Simulation summary

According to MACE-MPA-0+D3(BJ) (machine-learned potential), the neutral point defect Va<sub>Cl</sub> in β-MgCl<sub>2</sub> (supercell size: 27 atoms, chemical potential limit: Mg-rich) has a ΔE<sub>f</sub> of 0.38 eV.
According to DFT (PBE), the neutral point defect Va<sub>Cd</sub> in orthorhombic Cd<sub>2</sub>SnO<sub>4</sub> (relative to the pure elements, supercell of 28 atoms) has a ΔE<sub>f</sub> of 4.30 eV.
At the PET-OMAD-S (machine-learned potential) level, the neutral point defect Va<sub>Ti</sub> (site 3 of 3) in Ti<sub>3</sub>NbCN<sub>3</sub> (R3m) (relative to the pure elements, supercell of 32 atoms) shows a ΔE<sub>f</sub> of 4.02 eV.
At the SevenNet-l3i5+D3(BJ) (machine-learned potential) level, the neutral point defect Va<sub>Ga</sub> in InGaSe<sub>2</sub> (P-3m1) (relative to the pure elements, supercell of 32 atoms) shows a ΔE<sub>f</sub> of 1.48 eV.
At the SevenNet-l3i5 (machine-learned potential) level, a neutral indium monovacancy in ordered In<sub>0.5</sub>Ga<sub>0.5</sub>AlO<sub>3</sub> (R3, #146) (supercell size: 40 atoms, reference: pure elements) shows a ΔE<sub>f</sub> of 7.21 eV.
According to PBE+D3(BJ), a neutral Ti-on-Hf antisite in Hf2TiS6 (P-3m1) (36-atom cell, from the pure elements) has a ΔE<sub>f</sub> of 0.93 eV.
At the PET-OMat-S (machine-learned potential) level, the neutral point defect Va<sub>Cl</sub> in Ca<sub>2</sub>AsCl (P3m1) (biaxial ε<sub>∥</sub> = +1.5%, (0001) plane in the ordered lattice's basis, cell size 36 atoms, μ<sub>i</sub> at pure-element values) shows a ΔE<sub>f</sub> of 4.47 eV.
At the DFT (PBE) level, the neutral point defect N<sub>i</sub> in WRh<sub>3</sub> (P6<sub>3</sub>/mmc) (24-atom supercell at +1% equibiaxial strain parallel to (0001), Rh-rich growth conditions) shows a ΔE<sub>f</sub> of 1.61 eV.
According to RPBE, a neutral C vacancy (site 1 of 2) in graphite (C) (P63/mmc) (36-atom cell, from the pure elements) (remark: doubtful: it includes the strain energy of another functional's geometry) has a ΔE<sub>f</sub> of 7.65 eV.
According to PW91, the neutral point defect Mg<sub>Ta</sub> in Mg<sub>2</sub>TaMoO<sub>6</sub> (R3) (relative to the pure elements, supercell of 40 atoms) (remark: not the ground state; doubtful: it includes the strain energy of another functional's geometry) has a ΔE<sub>f</sub> of -0.03 eV.
At the PET-MAD-S 1.6 (machine-learned potential) level, a neutral N interstitial in Pt4GeSi3 (Pmc21) (32-atom cell, from the pure elements) shows a ΔE<sub>f</sub> of 1.76 eV.
According to DFT (PBEsol), a neutral Al vacancy (site 1 of 3) in Al3GaO6 (Cm) (30-atom cell, from the pure elements) has a ΔE<sub>f</sub> of 12.76 eV.
According to r2SCAN meta-GGA, a neutral Ca vacancy (11-fold site) in Ca3GeO (Imma) (30-atom cell, from the pure elements) has a ΔE<sub>f</sub> of 2.27 eV.
According to MACE-MPA-0 (machine-learned potential), the neutral point defect Li<sub>P</sub> in Li<sub>4</sub>BaP<sub>2</sub> (I4<sub>1</sub>/amd) (relative to the pure elements, supercell of 28 atoms) has a ΔE<sub>f</sub> of 3.73 eV.
According to DFT (PBEsol), the neutral point defect Sb<sub>Ga</sub> (site 1 of 4) in Ga<sub>4</sub>AlAs<sub>4</sub>Sb (P1) (relative to the pure elements, supercell of 30 atoms) (remark: doubtful) has a ΔE<sub>f</sub> of 2.11 eV.
At the r2SCAN meta-GGA level, the neutral point defect Va<sub>Ta</sub> (site 1 of 2) in Ta<sub>3</sub>NbN<sub>4</sub> (Cmm2) (relative to the pure elements, supercell of 32 atoms) shows a ΔE<sub>f</sub> of 3.78 eV.